With hybrid DFT (HSE06), we obtain for K$_3$Li$_2$Ba$_3$Al$_4$O$_2$(BO$_3$)$_6$F in P-62c a theoretical band gap E$_g$ of 5.88 eV.
With DFT (r2SCAN), we obtain for the Mössbauer hyperfine parameters of 119Sn in Ca$_8$AuSn$_2$ in C2/m an isomeric shift of Sn referred to CaSnO$_3$ or SnO$_2$ of 1.84 mm/s, a nuclear quadrupole splitting of Sn of -0.52 mm/s, an electric field gradient (EFG) V$_{zz}$ at tin nuclei of 5.75 ×10²¹ V/m² and a quadrupole asymmetry parameter for tin of 0.79.
With DFT (r2SCAN), we obtain for ScHfRhPt in F-43m a color coordinate L* of 71, an a* coordinate in CIELAB color space of 24, a CIE 1976 b* coordinate of 23 and a CIELAB chroma of 34.
Calculations on K3U2TiS6 in C2/m with DFT (r2SCAN) yield an average volume per atom of 25.2 Å³ per atom.
With DFT (r2SCAN), we obtain for Ba2AlTaO6 in R-3m a number of electrons in occupied 5p states per Ba atom of 5.9, a mean energy of the filled barium 5p states measured from the valence band edge of -10.64 eV, a number of electrons in occupied 3p states per Al atom of 0.6, a mean energy of the filled aluminum 3p states measured from the valence band edge of -3.90 eV, a number of electrons in occupied 5d states per Ta atom of 2.5 and a mean energy of the filled tantalum 5d states measured from the valence band edge of -3.77 eV.
Calculations on Ba3CaO4 in Amm2 with r2SCAN shifted to the HSE06 gap yield a threshold energy for direct absorption of 1 per micrometer of 4.17 eV, a theoretical E$_{onset}$ − E$_g$ of 0.41 eV, a threshold energy for direct absorption of 10 per micrometer of 4.94 eV, a direct absorption coefficient at 589 nm of 0.00 per μm and an ideal solar cell efficiency for a 0.5 μm thick absorber with direct absorption only of 0.1 %.
Calculations on RaMg$_2$S$_3$ in Immm with DFT (r2SCAN) yield a hole effective mass along b of 0.34 m_e, a hole mass parallel to the c-axis of 0.94 m_e and an effective mass of holes in the a direction of 1.2 m_e.
Calculations on MgGa$_2$Te$_4$ in I-42m with r2SCAN+rVV10 yield a m*$_{DOS}$ (electrons) of 0.20 m_e, an effective DOS N$_c$ (T = 300 K) of 2.3e+18 cm⁻³, a spacing of the two lowest CBs of 1.13 eV, an effective hole mass of 0.54 m_e, a m$_h$* (DOS) of 2.2 m_e and a N$_V$ (300 K) of 8.1e+19 cm⁻³.
With r2SCAN+rVV10, we obtain for (H$_3$O)NO$_3$·2H$_2$O in P2$_1$2$_1$2$_1$ a m*$_{DOS}$ (electrons) of 11 m_e, an effective DOS N$_c$ (T = 300 K) of 8.6e+20 cm⁻³, a spacing of the two lowest CBs of 0.00 eV, a m$_h$* (DOS) of 29 m_e, a N$_V$ (300 K) of 3.9e+21 cm⁻³ and an energy spacing of the two uppermost valence bands of 0.00 eV.
With r2SCAN+U, we obtain for Co3Sb(PO4)4 in Pm an elastic constant C$_{46}$ of -4.7 GPa.
With DFT (r2SCAN), we obtain for Ca$_3$Ni$_7$Cu$_2$ in R-3m a K$_0$ of 112 GPa.
With DFT (r2SCAN), we obtain for CsLiTiS$_3$ in Cmcm a m*$_{DOS}$ (electrons) of 1.4 m_e, an effective DOS N$_c$ (T = 300 K) of 4.1e+19 cm⁻³, a spacing of the two lowest CBs of 0.77 eV, an effective hole mass of 1.0 m_e, a m$_h$* (DOS) of 2.7 m_e and a N$_V$ (300 K) of 1.1e+20 cm⁻³.
With DFT (r2SCAN), we obtain for Nb$_6$Mo$_5$Si in Immm a λ at the reflectance dip of 390 nm and a dip reflectance of 55 %.
With r2SCAN+U+rVV10, we obtain for Fr$_2$MnCl$_6$ in Fm-3m a mean Mn spin moment together with the spin it induces in its surroundings of 3 Bohr magnetons.
Calculations on Rb$_4$Np$_3$O$_{10}$ in I4/mmm with r2SCAN+U yield a ⟨V$_{Bader}$⟩(Rb) of 24.1 Å^3, a ⟨V$_{Bader}$⟩(Np) of 14.9 Å^3 and a ⟨V$_{Bader}$⟩(O) of 15.2 Å^3.
With DFT (r2SCAN), we obtain for Sc$_2$MgRh$_3$ in P-3m1 a Drude plasma frequency of 4.99 eV, a v$_F$,rms of 7.65 ×10⁵ m/s, a product of resistivity and mean free path of 15.7 ×10⁻¹⁶ Ω m², an ω$_p$,min of 4.92 eV, a largest intraband plasma frequency of 5.02 eV and a ρ$_{0λ}$ along the best axis of 15.5 ×10⁻¹⁶ Ω m².